DFT results

Crystal	Case	Functional	Remark	Result
the aqueous cleavage of the Si-O bond of SiF3-OSiH3 (a cluster model of SiO2) by OH⁻	3 further explicit waters, etchant at 1 mol/L, associative path	ωB97M-V/C-PCM//B3LYP-D4	this method missed its lab check; the change with temperature is unreliable	log10 of the Eyring rate constant per bond (s⁻¹) at 80 °C and 1 M etchant 2.7
the gas-phase dissociative electron attachment e⁻ + SiMe3(NMe2) → SiMe2(NMe2)⁻ + CH3	-	ωB97M-V//ωB97X-D3(BJ)	not checked against measurements	thermochemical reaction threshold ΔE(0 K) 3.03 eV